m-hafnium oxide, Al incorporated on the Hf sublattice neighboring H at an interstitial site, M_tot = 1 μ_B at q = -1, M_tot = 0 μ_B at q = -2, metastable state at q = -2 | DD-r2SCAN (remark: one charge is never the lowest (negative U); a lower electronic state was found; depends on the cell's size; such values missed their lab check) | vertical optical ionization energy, electron to the conduction band, initial charge state -2 1.15 eV
β-silicon nitride, H at an interstitial site, M_tot = 0 μ_B at q = +1, M_tot = 1 μ_B at q = 0, metastable state at q = 0 | r²SCAN (remark: one charge is never the lowest (negative U); such energies were too low in their lab check) | vertical optical ionization energy, electron to the conduction band, initial charge state 0 2.22 eV | vertical emission energy for radiative capture of a hole by the defect in charge state 0 2.77 eV
alpha-alumina [R-3c], Hf incorporated on the Al sublattice, M_tot = 1 μ_B at q = 0, M_tot = 0 μ_B at q = -1 | r²SCAN (remark: such energies were too low in their lab check) | vertical optical ionization energy, electron to the conduction band, initial charge state -1 2.85 eV | vertical emission energy for radiative capture of a hole by the defect in charge state -1 4.30 eV
monoclinic zirconia [P21/c], Co incorporated on the Zr sublattice, M_tot = 5 μ_B at q = 0, M_tot = 4 μ_B at q = -1 | r²SCAN (remark: the spin is unsure; the host also self-traps holes; such energies were too low in their lab check) | vertical optical transition energy for hole ionization at q = 0 1.28 eV
wurtzite GaN [P63mc], F on N's site, net spin 1 μB at charge +1 and 0 μB at charge 0 | HSE06 (remark: one charge is never the lowest (negative U); such energies were too low in their lab check) | vertical optical ionization energy, electron to the conduction band, initial charge state 0 1.98 eV | vertical emission energy for radiative capture of a hole by the defect in charge state 0 1.24 eV